DFT results

Formula & Case & Theory & Remark & Result \\
\hline
dissociation of adsorbed CH$_2$C(CH)O into adsorbed CH$_2$C(C)O and H on the Al/Ru-terminated RuAl(110) surface & - & rev-vdW-DF2 & this method missed its lab check & activation barrier relative to the adsorbed reactant 0.74 eV \\
Si$_3$H$_8$* → SiH$_3$SiHSiH$_3$* + H* on Br-precovered, Si-terminated Mo$_3$Si(110) (7.4 Br/nm²) & 1.35 nm² surface supercell & RPBE//rev-vdW-DF2 & it may split as it lands; the saddle has no imaginary mode on a rigid slab; the reactant is unbound in this method, so this means little & activation barrier relative to the adsorbed reactant 2.27 eV \\
Ir(CH$_2$CHCH$_2$)(CO)$_3$* dissociation into Ir(CO)$_3$* and CH$_2$CHCH$_2$* on H-precovered Ir(211) (5.5 H/nm²) & 1.82 nm² surface supercell & optB88-vdW//rev-vdW-DF2 & the same calculation in rev-vdW-DF2 missed its lab check on clean surfaces' barriers; an adsorbed state may be short-lived; it may split as it lands; the barrier may be far too high, as the path may not begin at the reactant's lowest pose & activation barrier relative to the adsorbed reactant 0.47 eV \\
elementary step Si$_3$H$_8$* → SiH$_3$SiH$_2$SiH$_2$* + H* on the Si-terminated (111) surface of NiSi$_2$ at a preadsorbed Si coverage of 15.6 nm⁻² & 1.15 nm² surface supercell & optB88-vdW//rev-vdW-DF2 & the same calculation in rev-vdW-DF2 missed its lab check on clean surfaces' barriers & activation barrier relative to the adsorbed reactant 0.82 eV; transition-state energy relative to the gas-phase reactant 0.28 eV; transition-state destabilization relative to the clean surface, both energies referenced to the gas (positive = less stable) 0.09 eV \\
cleavage of SiH$_3$Cl* into SiH$_2$Cl* + H* on a CoSi$_2$(111) slab terminated by Si and pre-covered by 1.8 PF$_3$ per nm² & 1.12 nm² surface supercell & rev-vdW-DF2 & this method missed its lab check on clean surfaces' barriers; the saddle is mainly another motion than the bond's breaking; DFT didn't follow the whole path & activation barrier relative to the adsorbed reactant 0.58 eV; reverse barrier referenced to the products adsorbed separately 1.44 eV \\
CH$_3$CH$_2$OH* → CH$_3$CH$_2$O* + H* step on the (111) facet of Rh precovered with 1.3 hfac per nm² & 1.57 nm² cell, hfac: hexafluoroacetylacetonate & RPBE//rev-vdW-DF2 & - & activation barrier relative to the adsorbed reactant 1.25 eV; reverse barrier referenced to the products adsorbed separately 1.17 eV \\
the reaction CH3CCHC(CH3)O* → CH3C(O)CHCCH2* + H* on Al/Cu-terminated η2-CuAl(001) (axes b < c < a) & - & rev-vdW-DF2 & this method missed its lab check & activation barrier relative to the adsorbed reactant 0.64 eV \\
reaction HI* → H* + I* on Ru(0001) precovered with 3.1 Me-amd per nm² & 1.59 nm² cell, Me-amd: N,N'-dimethylacetamidinate & optB88-vdW//rev-vdW-DF2 & the same calculation in rev-vdW-DF2 missed its lab check on clean surfaces' barriers; the saddle is mainly another motion than the bond's breaking & activation barrier relative to the adsorbed reactant 0.43 eV; reverse barrier referenced to the products adsorbed separately 2.61 eV \\
the reaction Zr(CH3)Cp2Cl* → ZrCp2Cl* + CH3* on Al-terminated D023-ZrAl3(110) & - & rev-vdW-DF2 & this method missed its lab check; only an estimate, as no saddle converged & activation barrier relative to the adsorbed reactant 0.64 eV \\
reaction CoCp(CO)2* → Co(CO)2* + (Cp)* on Co/Si-terminated CoSi(100) precovered with 14.1 Si per nm² & 1.56 nm² surface supercell & rev-vdW-DF2 & this method missed its lab check on clean surfaces' barriers; the surface itself rearranges; the barrier may be too high, as the path starts above the reactants' lowest state; DFT didn't follow the whole path & activation barrier relative to the adsorbed reactant 0.53 eV \\
CH$_3$CH(CH$_3$)NCHCH$_3$* dissociation to CH$_3$CH(CH$_3$)NCCH$_3$* and H* on NiSi(010) with mixed Ni/Si termination (indexed with b < a < c) & - & rev-vdW-DF2 & this method missed its lab check & activation barrier relative to the adsorbed reactant 0.74 eV; transition-state energy relative to the gas-phase reactant -1.46 eV \\
Al(N(CH3)2)Cl2(ad) dissociation to AlCl2(ad) + N(CH3)2(ad) over Ni2Al3(10-11) (Al termination) & - & optB88-vdW//rev-vdW-DF2 & the same calculation in rev-vdW-DF2 missed its lab check & activation barrier relative to the adsorbed reactant 1.03 eV; transition-state energy relative to the gas-phase reactant -1.95 eV \\